Simulation summary

| Formula | Space group | experimental value | Functional | Remark | Bulk modulus divided by modulus of rigidity | P-wave velocity V_P [km s⁻¹] | Transverse wave speed c_T [km s⁻¹] | Debye-averaged speed of sound [km s⁻¹] | Debye temp. [K] | Minimum lattice thermal conductivity [W m⁻¹ K⁻¹] |
|---|---|---|---|---|---|---|---|---|---|---|
| V7S8 | P-1 | - | r2SCAN | - | 1.43 | 6.56 | 3.94 | 4.36 | 513 | 1.3 |
| Ca2MnVO6 | P21/m | - | r2SCAN+U | - | 1.86 | 8.10 | 4.54 | 5.05 | 678 | 1.9 |
| Fe2PdO5 | C2/c | - | r2SCAN+U | - | 2.49 | 7.22 | 3.69 | 4.14 | 561 | 1.7 |
| Sc2NiGeSi | C2/m | - | r2SCAN | metallic, and in good metals electrons carry most of the heat | 1.66 | 6.56 | 3.79 | 4.21 | 493 | 1.2 |
| Ho3Ni6Si2 | Im-3m | - | r2SCAN | metallic, and in good metals electrons carry most of the heat | 1.73 | 5.06 | 2.89 | 3.21 | 389 | 1.0 |
| K2SnBr4 | P21212 | - | r2SCAN+rVV10 | - | 2.09 | 2.69 | 1.46 | 1.62 | 148 | 0.29 |
| Ni7Cu4Zn | P-1 | - | r2SCAN | metallic, and in good metals electrons carry most of the heat | 2.50 | 5.61 | 2.86 | 3.21 | 430 | 1.3 |
| LaYIrO6 | P-31c | - | r2SCAN | - | 2.66 | 5.43 | 2.72 | 3.05 | 370 | 1.0 |
| HfCoZn | Cmcm | - | r2SCAN | metallic, and in good metals electrons carry most of the heat | 2.10 | 4.83 | 2.61 | 2.91 | 353 | 0.93 |
| CoPd2 | C2/m | - | r2SCAN | metallic, and in good metals electrons carry most of the heat | 3.08 | 4.82 | 2.30 | 2.58 | 320 | 0.91 |
| Y3MgAg4 | P4/mmm | - | r2SCAN | metallic, and in good metals electrons carry most of the heat | 3.12 | 3.85 | 1.83 | 2.05 | 216 | 0.52 |
| Y4C2BiSb | P-6m2 | - | r2SCAN | metallic, and in good metals electrons carry most of the heat | 1.95 | 4.72 | 2.61 | 2.90 | 306 | 0.69 |
| TiPtCu | I4mm | - | r2SCAN | metallic, and in good metals electrons carry most of the heat | 3.04 | 4.81 | 2.30 | 2.59 | 317 | 0.89 |
| FePt | C2/m | FePt (L1_0, P4/mmm): Debye temperature 340 K (correlated Debye model) | r2SCAN | metallic, and in good metals electrons carry most of the heat | 3.28 | 4.36 | 2.03 | 2.28 | 282 | 0.81 |
| V3Mo2Al | P4/mmm | - | r2SCAN | metallic, and in good metals electrons carry most of the heat | 2.07 | 6.41 | 3.47 | 3.88 | 474 | 1.3 |
| BaSm2PdO5 | P4/mbm | - | r2SCAN | - | 2.17 | 5.35 | 2.86 | 3.20 | 390 | 1.0 |
| In2SnTeO8 | Cmmm | - | r2SCAN | - | 2.25 | 6.52 | 3.44 | 3.85 | 495 | 1.4 |
| Ba2Zn2Sb2O | P63/mmc | - | r2SCAN+rVV10 | - | 1.51 | 4.04 | 2.40 | 2.65 | 267 | 0.56 |
| Dy6Mn23 | Fm-3m | - | r2SCAN | metallic, and in good metals electrons carry most of the heat | 1.14 | 4.53 | 2.88 | 3.17 | 362 | 0.84 |
| Ti4V2Al3C3 | C2/c | - | r2SCAN | metallic, and in good metals electrons carry most of the heat | 1.27 | 8.65 | 5.36 | 5.91 | 747 | 1.9 |
| EuCu | Pm-3m | - | r2SCAN | metallic, and in good metals electrons carry most of the heat | 2.03 | 3.01 | 1.64 | 1.83 | 190 | 0.43 |
| LaNi4Cu8 | I4/mmm | - | r2SCAN | metallic, and in good metals electrons carry most of the heat | 2.92 | 4.89 | 2.37 | 2.66 | 338 | 0.98 |
| La8CoNi2 | C2/m | - | r2SCAN | metallic, and in good metals electrons carry most of the heat | 2.09 | 2.60 | 1.41 | 1.57 | 149 | 0.31 |
| Pt2S3 | R-3m | - | r2SCAN+rVV10 | metallic, and in good metals electrons carry most of the heat | 1.53 | 3.51 | 2.08 | 2.30 | 261 | 0.62 |